First-principles data

Q: What does harmonic transition-state theory on rev-vdW-DF2 give for the reaction Rh(acac)(cod)* + O* → Rh(acac)* + cyclo[CH(O)CH2CH2CHCHCH2CH2CH]* on Rh(100) (acac: acetylacetonate, cod: 1,5-cyclooctadiene) (remark: this method missed its lab check on barriers; close to its periodic image, so may depend on the cell's size; only an estimate, as no saddle converged)?
A: The log10 k_fwd (s⁻¹ per site, unit coverages) at 200 °C is -10.6, the log10 k_fwd (s⁻¹ per site, unit coverages) at 300 °C is -6.5, the log10 k_fwd (s⁻¹ per site, unit coverages) at 400 °C is -3.6 and the log10 of the site-normalized backward rate constant in s⁻¹ at unit coverages, 300 °C is -3.0.